First-principles data

[r2SCAN+rVV10] α-cristobalite SiO2 (101) slab, NH2 coverage 4.9 nm⁻², etch step (*O)3Si(OH) + H2O(g) → (*O)2Si(OH)2 + *OH (H2O breaking the Si-O back bond), 1.63 nm² cell (remark: the surface is metastable, as it has a lower form): computed energy gap Eg of the thin slab with its surface states prior to the reaction = 5.52 eV, computed thin-slab band gap including surface states at the transition state = 5.44 eV, computed HOMO–LUMO gap of the thin slab with the reaction products adsorbed, including surface states = 5.47 eV
[HSE06-D3(BJ)//r2SCAN+rVV10] H/Ge(110) at a coverage of one H on every top-layer Ge atom, etch step (*Ge)GeF3 + H2O(g) → *GeH + GeF3(OH)(g) (H2O breaking the last Ge-Ge back bond; once the site has reacted with 2 HF), 1.36 nm² cell (remark: its k-points omit Γ, so the gap may be too wide): computed energy gap Eg of the thin slab with its surface states prior to the reaction = 2.14 eV, energy of the highest occupied state of the initial slab, referenced to vacuum = -5.64 eV, slab LUMO energy vs. vacuum before the reaction step = -3.50 eV
[HSE06-D3(BJ)//r2SCAN+rVV10] Si(100)-2×1 slab with the dangling bond of every dimer atom saturated by one H, reaction Si-H* + Al(OMe)3 → Si-Al(OMe)2* + MeOH (ligand exchange on a hydrogen-ended surface), 1.18 nm² cell (remark: its k-points omit Γ, so the gap may be too wide): computed initial band gap Eg of the thin slab with its surface states = 2.12 eV, energy of the slab's highest occupied state with respect to vacuum prior to reaction = -5.50 eV, energy of the slab's lowest unoccupied state relative to the vacuum level before reaction = -3.38 eV, computed band gap of the thin slab at the transition state (surface states included) = 2.13 eV, computed E_gap (thin slab, incl. surface states, after reaction, any gas product removed) = 2.13 eV, post-reaction HOMO level of the slab relative to E_vac (any gaseous by-product removed) = -5.38 eV
[HSE06-D3(BJ)//r2SCAN+rVV10] β-Si3N4(0001) slab with 6.0 NH2 and 6.0 NH surface sites per nm², reaction N-H* + Mg(EtCp)2 → N-Mg(EtCp)* + EtCpH (first ligand exchange), 1.50 nm² cell: computed initial band gap Eg of the thin slab with its surface states = 4.14 eV, energy of the slab's highest occupied state with respect to vacuum prior to reaction = -4.87 eV, energy of the slab's lowest unoccupied state relative to the vacuum level before reaction = -0.73 eV, computed band gap of the thin slab at the transition state (surface states included) = 3.95 eV, computed E_gap (thin slab, incl. surface states, after reaction, any gas product removed) = 4.24 eV, post-reaction HOMO level of the slab relative to E_vac (any gaseous by-product removed) = -5.42 eV
[r2SCAN+rVV10] hydroxylated α-Al2O3(1-102) slab with a terminal OH density of 4.1 nm⁻² and a bridging OH density of 4.1 nm⁻², etch step HBr(g) → Br (on 1 Al) + H (on 1 O) (HBr splitting its H-Br bond, starting over Al and O), 1.22 nm² cell: computed energy gap Eg of the thin slab with its surface states prior to the reaction = 5.19 eV, computed HOMO–LUMO gap of the thin slab with the reaction products adsorbed, including surface states = 4.77 eV